First-principles data

a threefold-coordinated Si atom with one dangling bond and three O neighbours, near the interface between SiO₂ and Si₀.₅Ge₀.₅(001) strained to the Si lattice (3.6 Å into the amorphous SiO2 from interface 2, total charge 0, reaction: Si• + NH3 → Si-NH2 + H) was studied in HSE06 hybrid DFT (remark: one path at one site in one model; the bonds that change differ from those named; an end point may not be fully relaxed; the products have a lower arrangement; not checked against measurements), where its energy of the reaction-path end point relative to the neutral dangling bond and NH₃ at infinite separation equals -0.02 eV.